DFT results

Task: estimate the r2SCAN+D3(BJ) result for NbW3S4Se4 (space group Pm, no. 6) (uniaxially strained by +1.5% along [010]).
Answer: density of states within about 0.4 eV of the Fermi level 0.228 states/eV per atom, energy relative to the unstrained cell 2.549 meV/atom and uniaxial stress, positive in tension 2.794 GPa

Task: estimate the LDA result for Co2Ni3Si10 (space group C2/m, no. 12) (+2% biaxial (001) strain at constant perpendicular cell length).
Answer: density of states within about 0.4 eV of the Fermi level 0.214 states/eV per atom

Q: What does PBE give for Ti3Ta3Al2C4 (space group P-3m1) (+1.6% biaxial strain in the (11-20) plane, other dimensions held)?
A: The density of states within about 0.4 eV of the Fermi level is 0.304 states/eV per atom, the energy relative to the unstrained cell is 8.342 meV/atom and the mean in-plane stress, positive in tension is 6.760 GPa.

Task: estimate the PBE result for V5HfCN5 (space group P3m1, no. 156).
Answer: density of states within about 0.4 eV of the Fermi level 0.707 states/eV per atom

Task: estimate the PBEsol result for Ta5NbN6 (space group Cm) (-3% uniaxial strain along [010]) (remark: doubtful).
Answer: density of states within about 0.4 eV of the Fermi level 0.113 states/eV per atom

Q: What does PBE give for Nb8Al2C3N3 (space group P-3m1, no. 164) (uniaxially strained by +0.75% along [0001])?
A: The density of states within about 0.4 eV of the Fermi level is 0.411 states/eV per atom, the energy relative to the unstrained cell is 0.615 meV/atom and the uniaxial stress, positive in tension is 2.092 GPa.

Task: estimate the PBEsol result for RuCo3NiSi10 (space group Cm, no. 8) (+2% [010] uniaxial strain, lateral dimensions fixed).
Answer: density of states within about 0.4 eV of the Fermi level 0.368 states/eV per atom, energy relative to the unstrained cell 4.412 meV/atom and uniaxial stress, positive in tension 5.304 GPa

Task: estimate the PBE result for Hf2Zr3Ti3N8 (space group P2/m).
Answer: density of states within about 0.4 eV of the Fermi level 0.362 states/eV per atom

Q: What does PBEsol give for TiNbCo4 (space group Pmma, no. 51) (+0.8% biaxial strain parallel to (010))?
A: The density of states within about 0.4 eV of the Fermi level is 1.452 states/eV per atom, the spin polarisation near the Fermi level is -12.10 %, the largest spin moment on one atom is 0.475 μB, the energy relative to the unstrained cell is 1.885 meV/atom and the mean in-plane stress, positive in tension is 3.408 GPa.

Q: What does r2SCAN give for CoPtPdMn (space group Pmmm, no. 47)?
A: The density of states within about 0.4 eV of the Fermi level is 0.620 states/eV per atom and the largest spin moment on one atom is 3.950 μB.

Q: What does PBE give for W5GeSi9 (space group Imm2, no. 44) (uniaxially strained by -2.4% along [010])?
A: The density of states within about 0.4 eV of the Fermi level is 0.154 states/eV per atom.

Task: estimate the LDA result for Fe3Pt4Ni5 (space group Pmmm, no. 47).
Answer: density of states within about 0.4 eV of the Fermi level 0.997 states/eV per atom, spin polarisation near the Fermi level -48.10 % and largest spin moment on one atom 2.930 μB